Calculated properties

| formula | space group | theory | result |
|---|---|---|---|
| NaRu(CO3)2 | R-3, #148 | r2SCAN meta-GGA | average ruthenium spin moment with its induced spin polarisation included 1 Bohr magnetons |
| Fr2NaEuI6 (francium sodium europium iodide) | Fm-3m, #225 | r2SCAN+U | average europium spin moment with its induced spin polarisation included 6.04 Bohr magnetons |
| EuMg2 intermetallic | P6_3/mmc, #194 | r2SCAN+U | average europium spin moment with its induced spin polarisation included 7.51 Bohr magnetons |
| NaZr2TiF11 (sodium zirconium titanium fluoride) | C2/m, #12 | r2SCAN+U | average titanium spin moment with its induced spin polarisation included 2 Bohr magnetons |
| LiPbCrO4 (lithium lead chromium oxide) | Imma, #74 | r2SCAN meta-GGA | average chromium spin moment with its induced spin polarisation included 2.94 Bohr magnetons |
| HfCrFe intermetallic | Imma, #74 | r2SCAN meta-GGA | average chromium spin moment with its induced spin polarisation included 1.66 Bohr magnetons; average iron spin moment with its induced spin polarisation included 1.61 Bohr magnetons |
| Y2NiF8 (yttrium nickel fluoride) | C2/m, #12 | r2SCAN+U | average nickel spin moment with its induced spin polarisation included 2 Bohr magnetons |
| Sr2MgNbO6 | Fm-3m | r2SCAN meta-GGA | average oxygen spin moment with its induced spin polarisation included 0.17 Bohr magnetons |
| Ca2EuBi2 intermetallic | P-3m1, #164 | r2SCAN+U | average europium spin moment with its induced spin polarisation included 6.96 Bohr magnetons |
| cesium gadolinium sulfate | P-3, #147 | r2SCAN meta-GGA | average gadolinium spin moment with its induced spin polarisation included 7 Bohr magnetons |
| V2Mn intermetallic | Cmcm, #63 | r2SCAN meta-GGA | average manganese spin moment with its induced spin polarisation included 1.69 Bohr magnetons |
| Ra3Fe2O8 (radium iron oxide) | R-3m, #166 | r2SCAN+U | average iron spin moment with its induced spin polarisation included 3 Bohr magnetons |
| Mg3VO4 (magnesium vanadium oxide) | P2/c, #13 | r2SCAN meta-GGA | average vanadium spin moment with its induced spin polarisation included 2.84 Bohr magnetons |
| CsYCoCl6 (cesium yttrium cobalt chloride) | C2, #5 | r2SCAN+U+rVV10 | average cobalt spin moment with its induced spin polarisation included 3 Bohr magnetons |
| rubidium copper trichloride | C2/c, #15 | r2SCAN+U+rVV10 | average copper spin moment with its induced spin polarisation included 1 Bohr magnetons |
| MnScInSe3 (manganese scandium indium selenide) | P2_1/m, #11 | r2SCAN meta-GGA | average manganese spin moment with its induced spin polarisation included 4.79 Bohr magnetons |